At the rev-vdW-DF2 level, Ti3ReSe8 in P-6m2 (at 0.5 GPa) shows a unit-cell edge length a of 3.442 Å, a length of lattice vector c of 24.77 Å, a density ρ of 6.283 g/cm^3, a nearest-neighbor distance averaged over all atoms of 2.555 Å and a mean distance between the selenium site and the 3 closest atoms of 2.557 Å.

According to PET-MAD-S 1.6 (machine-learned potential), BeS in P42/mnm has a volume per atom of 15.0 Å³/atom.

According to optB88-vdW, ordered Zr0.5Ti0.5N in P4/mmm has a min. optical phonon freq. at Γ (imag. as negative) of 217.0 cm⁻¹.

At the PET-OMat-S (machine-learned potential) level, YScInN3 in I4mm (biaxial ε∥ = +4.5%, (110) plane) shows a volume per atom of 14.0 Å³/atom.